Calculated properties

In5MgNi6 in No. 12 / LDA / density of states N(E) averaged over approximately EF ± 0.4 eV: 0.545 states/eV per atom
InPtZr (110) surface in No. 216, 11.2 Å slab / PBEsol / work function: 4.06 eV
calcium dioxide (CaO2) in No. 15, (010) surface, 8.9 Å slab / HISS (remark: doubtful: it includes the strain energy of another functional's geometry) / surface energy σ: 1.47 J/m²
Al3CuPt4Sr2 in No. 115 / r²SCAN+rVV10+SOC / density of states N(E) averaged over approximately EF ± 0.4 eV: 0.430 states/eV per atom
copper germanium sulphide (Cu2GeS3) in No. 44, gold-for-germanium substitution (Au_Ge), 1/5 substitution / PBEsol / density of states N(E) averaged over approximately EF ± 0.4 eV: 0.308 states/eV per atom
lead disulfide (PbS2) in No. 205, (001) surface, 10.3 Å slab / mBEEF (remark: doubtful: it includes the strain energy of another functional's geometry) / surface energy σ: 0.19 J/m²
L12 GeNi3 (111) surface, 4.1 Å slab / SevenNet-l3i5 (machine-learned potential) / surface energy σ: 1.49 J/m²
In3LiNa2Nb3Rh3 in No. 44 / r²SCAN+SOC / volume per atom: 16.6 A^3/atom
Ag2Cs2MgS4Zn in No. 21 / MACE-MPA-0+D3(BJ) (machine-learned potential) / volume per atom: 26.5 A^3/atom
CuLaPdY in No. 216 / PBEsol / lowest optical phonon frequency at Γ (imaginary shown as negative): 53.38 cm-1
Ba2PtSi (010) surface in No. 38, 5.0 Å slab / r2SCAN / density of states N(E) averaged over approximately EF ± 0.2 eV: 0.686 states/eV per atom
HgO2Zn (110) surface in No. 122, 7.0 Å slab / PBEsol / surface energy σ: 0.51 J/m²
Gd2Tl (11-20) surface in No. 194, 5.4 Å slab / HSE06 (remark: doubtful: it includes the strain energy of another functional's geometry) / surface energy σ: 0.79 J/m²
CoCu8 (001) surface in No. 139, 3.6 Å slab / HSE12s / total magnetic moment per atom: 0.24 μB per atom
powellite (calcium molybdenum oxide), tantalum-for-molybdenum substitution (Ta_Mo), 1/8 substitution / PBEsol / total spin moment per cell: 1 Bohr magnetons / highest spin moment of any atom: 0.119 Bohr magnetons
Ge9Sn7 in No. 1, antimony-for-germanium substitution (Sb_Ge) (site 9 of 9), 1/18 substitution / optPBE-vdW / calculated E_LUMO − E_HOMO: 0.000 eV
Ge4Ti6Zr in No. 166 / PET-OMat-S (machine-learned potential) / lowest optical phonon frequency at Γ (imaginary shown as negative): 77.21 cm-1
scheelite-type lutetium vanadate (101) surface, 9.0 Å slab / PBEsol / ionization potential: 6.24 eV
K2Sc2As2O in I4/mmm, Sr substituting for K, 1 in 10 / r2SCAN / unit-cell parameter a: 4.360 angstrom / unit-cell edge length c: 16.79 angstrom / average nearest-neighbor distance at the 14-coordinate dopant site: 3.546 angstrom / change in cell volume per atom: -0.854 %
stannite CZGeS, calcium-for-copper substitution (Ca_Cu), 1/10 substitution / LDA (remark: doubtful: it includes the strain energy of another functional's geometry) / substitution energy E_sub: -1.49 eV
SeTeZn2 in No. 122 / HSE06 / average electron effective mass: 0.12 m_0
MgTaGe, (001) film, about 14 Å thick (on the ordered crystal's own axes) / HSE06 / work function: 4.10 eV
Al6InP7 in No. 119, neutral phosphorus vacancy (V_P) (site 3 of 4), 28-atom cell, chemical potentials of the pure elements / PBEsol / E_form: 3.92 eV
MgGa2SiN4 in I-42m, (100) surface, 9.1 Å film / N12 / electron affinity: 5.55 eV
FePt8, thin film exposing the (100) face, ~8 Å thick ({110} of the parent cubic lattice), outermost Pt replaced by Ag / r2SCAN / work function: 4.23 eV
LaNiCuSi2 in I-4m2, (100) surface, 4.1 Å film / r2SCAN (remark: doubtful) / density of states N(E) averaged over approximately EF ± 0.2 eV: 0.589 states/eV per atom
Al4C6Hf2Zr in No. 166 / LDA / density of states N(E) averaged over approximately EF ± 0.4 eV: 0.138 states/eV per atom
Ga2Al3N5 in R3m, neutral Ga vacancy (site 1 of 2), 40-atom cell, from the pure elements / PBEsol / E_form: 7.51 eV
In4Al2P5As in Pmm2, Pb substituting for Al (site 1 of 2), 1 in 4 / vdW-DF-cx (remark: doubtful) / total spin moment per cell: 0.009 Bohr magnetons / highest spin moment of any atom: 0.002 Bohr magnetons
GeHgRb2Se4 in No. 82 / HSE06 / calculated smallest valence-to-conduction band gap at the same k-point: 1.949 eV
MoNb3TaW3 in No. 160, neutral niobium vacancy (V_Nb) (next to 3 Mo, 6 Nb, 1 Ta and 4 W), supercell of 32 atoms / r2SCAN / average displacement of first-nearest-neighbor atoms away from the defect site: -0.033 angstrom / maximum host-atom displacement Δr_max: 0.122 angstrom
Cl6IrNaRb2 (11-20) surface in No. 164, 14.0 Å slab / HSEsol / calculated band gap Eg: 3.37 eV